DFT results

| Compound | Space group | System | Functional | Remark | Result |
|---|---|---|---|---|---|
| InGa₂AsSb₂(010) | Imm2 | 12.9 Å thick film | HISS | - | ionization energy 5.25 eV |
| TiCoNiCu | - | (110)-oriented film, approximately 8 Å thick | DFT (r2SCAN) | doubtful: the cells may be in different spin or electronic states, so their differences needn't come from the stated change | electron work function 4.52 eV |